Formula; Space group; Case; Method; Remark; Result
A-type lanthanum oxide; -; point defect S_i, most stable configuration on the diffusion path; HSE; "a rival form or path lies close; not checked against measurements"; "lowest principal value of the defect elastic dipole, q = +2, Fermi energy at the valence-band maximum (expansion positive) 9.6 eV; median eigenvalue of Pij for q = +2 and EF = Ev (positive = lattice expansion) 12.5 eV; P1 in the +2 charge state for EF = Ev (elastic dipole principal values ordered P1 ≥ P2 ≥ P3, positive for dilatation of the crystal) 22.1 eV"
α-gallium nitride; -; nearest-neighbor Ca_Ga–Fe_Ga pair, most stable configuration of each charge state; HSE; not checked against measurements; "lowest principal value of the defect elastic dipole, q = +1, Fermi energy at the valence-band maximum (expansion positive) 8.8 eV; median eigenvalue of Pij for q = +1 and EF = Ev (positive = lattice expansion) 16.3 eV; P1 in the +1 charge state for EF = Ev (elastic dipole principal values ordered P1 ≥ P2 ≥ P3, positive for dilatation of the crystal) 17.5 eV"
4H-silicon carbide; -; nearest-neighbor As_Si–Sc_Si pair, most stable configuration of each charge state; HSE; not checked against measurements; "lowest principal value of the defect elastic dipole, q = +1, Fermi energy at the valence-band maximum (expansion positive) 9.0 eV; median eigenvalue of Pij for q = +1 and EF = Ev (positive = lattice expansion) 19.1 eV; P1 in the +1 charge state for EF = Ev (elastic dipole principal values ordered P1 ≥ P2 ≥ P3, positive for dilatation of the crystal) 19.7 eV"
C-type yttrium oxide; -; point defect Co_Y, most stable configuration of each charge state; HSE; "the supercell may bias an open shell's anisotropy; not checked against measurements"; "lowest principal value of the defect elastic dipole, q = -2, Fermi energy at the valence-band maximum (expansion positive) 1.2 eV; median eigenvalue of Pij for q = -2 and EF = Ev (positive = lattice expansion) 2.8 eV; P1 in the -2 charge state for EF = Ev (elastic dipole principal values ordered P1 ≥ P2 ≥ P3, positive for dilatation of the crystal) 7.6 eV"
c-silicon; -; nearest-neighbor B_Si–Pt_Si pair, most stable configuration of each charge state; r²SCAN; -; "lowest principal value of the defect elastic dipole, q = +1, Fermi energy at the valence-band maximum (expansion positive) -11.6 eV; median eigenvalue of Pij for q = +1 and EF = Ev (positive = lattice expansion) -11.6 eV; P1 in the +1 charge state for EF = Ev (elastic dipole principal values ordered P1 ≥ P2 ≥ P3, positive for dilatation of the crystal) -11.3 eV"
cubic magnesium oxide; Fm-3m, cubic; nearest-neighbor Ga_Mg–Na_Mg pair, most stable configuration of each charge state; r²SCAN; not checked against measurements; "minimum principal component of the elastic dipole tensor for q = 0 (positive = expansive) 2.6 eV; second-largest principal component of the elastic dipole tensor for charge state 0 (positive if the defect expands the lattice) 3.8 eV; largest principal value of the elastic dipole tensor in charge state 0 (positive for lattice expansion) 3.8 eV"
baddeleyite-type hafnium oxide; -; nearest-neighbor S_O–Y_Hf pair, most stable configuration of each charge state; DD-r²SCAN; not checked against measurements; "lowest principal value of the defect elastic dipole, q = +1, Fermi energy at the valence-band maximum (expansion positive) 15.6 eV; median eigenvalue of Pij for q = +1 and EF = Ev (positive = lattice expansion) 22.0 eV; P1 in the +1 charge state for EF = Ev (elastic dipole principal values ordered P1 ≥ P2 ≥ P3, positive for dilatation of the crystal) 29.2 eV"
zinc-blende CdTe; F-43m; Cu on Cd's site, in its lowest form at each charge; DD-r²SCAN; not checked against measurements; "minimum principal component of the elastic dipole tensor for q = 0 (positive = expansive) -7.4 eV; second-largest principal component of the elastic dipole tensor for charge state 0 (positive if the defect expands the lattice) -4.8 eV; largest principal value of the elastic dipole tensor in charge state 0 (positive for lattice expansion) -4.8 eV"
wurtzite aluminum nitride; -; nearest-neighbor Be_Al–Zr_Al pair, most stable configuration of each charge state; HSE; not checked against measurements; "lowest principal value of the defect elastic dipole, q = +1, Fermi energy at the valence-band maximum (expansion positive) 5.7 eV; median eigenvalue of Pij for q = +1 and EF = Ev (positive = lattice expansion) 6.2 eV; P1 in the +1 charge state for EF = Ev (elastic dipole principal values ordered P1 ≥ P2 ≥ P3, positive for dilatation of the crystal) 13.3 eV"
diamond-cubic Ge; Fd-3m; N on Ge's site next to Si on Ge's site, in its lowest form at each charge; DD-r²SCAN; -; "lowest principal value of the defect elastic dipole, q = -1, Fermi energy at the valence-band maximum (expansion positive) -17.6 eV; median eigenvalue of Pij for q = -1 and EF = Ev (positive = lattice expansion) -17.2 eV; P1 in the -1 charge state for EF = Ev (elastic dipole principal values ordered P1 ≥ P2 ≥ P3, positive for dilatation of the crystal) 2.6 eV"
rhombohedral LaAlO3; R-3c; Ca on La's site next to N on O's site, in its lowest form at each charge; r²SCAN; "rough, as the host's stress is far from linear; not checked against measurements"; "lowest principal value of the defect elastic dipole, q = +2, Fermi energy at the valence-band maximum (expansion positive) -0.8 eV; median eigenvalue of Pij for q = +2 and EF = Ev (positive = lattice expansion) 4.5 eV; P1 in the +2 charge state for EF = Ev (elastic dipole principal values ordered P1 ≥ P2 ≥ P3, positive for dilatation of the crystal) 20.3 eV"
cubic carbon; Fd-3m, cubic; nearest-neighbor As_C–C_i pair, most stable configuration of each charge state; HSE; the spin is unsure; "lowest principal value of the defect elastic dipole, q = +1, Fermi energy at the valence-band maximum (expansion positive) 43.1 eV; median eigenvalue of Pij for q = +1 and EF = Ev (positive = lattice expansion) 48.6 eV; P1 in the +1 charge state for EF = Ev (elastic dipole principal values ordered P1 ≥ P2 ≥ P3, positive for dilatation of the crystal) 93.1 eV"
beta-gallium oxide; -; nearest-neighbor Ge_Ga–Mg_Ga pair, most stable configuration of each charge state; DD-r²SCAN; "the supercell may bias an open shell's anisotropy; not checked against measurements"; "lowest principal value of the defect elastic dipole, q = +1, Fermi energy at the valence-band maximum (expansion positive) 0.7 eV; median eigenvalue of Pij for q = +1 and EF = Ev (positive = lattice expansion) 4.4 eV; P1 in the +1 charge state for EF = Ev (elastic dipole principal values ordered P1 ≥ P2 ≥ P3, positive for dilatation of the crystal) 6.1 eV"
α-alumina; -; nearest-neighbor Zn_Al–Zn_Al pair, most stable configuration of each charge state; DD-r²SCAN; "the supercell may bias an open shell's anisotropy; not checked against measurements"; "minimum principal component of the elastic dipole tensor for q = 0 (positive = expansive) 12.5 eV; second-largest principal component of the elastic dipole tensor for charge state 0 (positive if the defect expands the lattice) 20.9 eV; largest principal value of the elastic dipole tensor in charge state 0 (positive for lattice expansion) 24.2 eV"
monoclinic zirconia; P21/c, monoclinic; nearest-neighbor Ti_Zr–F_i pair, most stable configuration of each charge state; r²SCAN; "the supercell may bias an open shell's anisotropy; not checked against measurements"; "lowest principal value of the defect elastic dipole, q = -2, Fermi energy at the valence-band maximum (expansion positive) -2.7 eV; median eigenvalue of Pij for q = -2 and EF = Ev (positive = lattice expansion) 0.4 eV; P1 in the -2 charge state for EF = Ev (elastic dipole principal values ordered P1 ≥ P2 ≥ P3, positive for dilatation of the crystal) 4.1 eV"
rutile tin dioxide; -; point defect Ca_Sn, most stable configuration of each charge state; HSEsol; "the supercell may bias an open shell's anisotropy; not checked against measurements"; "minimum principal component of the elastic dipole tensor for q = 0 (positive = expansive) 11.2 eV; second-largest principal component of the elastic dipole tensor for charge state 0 (positive if the defect expands the lattice) 17.5 eV; largest principal value of the elastic dipole tensor in charge state 0 (positive for lattice expansion) 21.4 eV"